{"formula": "a single Cu adatom at a B step (with a triangular microfacet), with Ge in every second site of its edge, of Cu(111)", "xc": "PBEsol", "remark": "the added element's arrangement is assumed", "step-foot site energy referenced to the terrace [eV]": -0.587}
{"formula": "a single Al adatom at a close-packed step of Al(100)", "xc": "RPBE", "step-foot site energy referenced to the terrace [eV]": -0.240}